DFT results

## C15 HfW2 in Fd-3m, substrate: Cu(111)
DFT (r2SCAN) results
misfit strain for the best simple lattice match to Cu(111): 5.7 %
misfit strain for the best symmetry-preserving match to Cu(111): 5.7 %
epitaxial strain on Cu(111) (best simple symmetry-preserving lattice match): 5.7 %
minimum coincidence cell area A_min on Cu(111) (misfit ≤ 2%): 72 Å²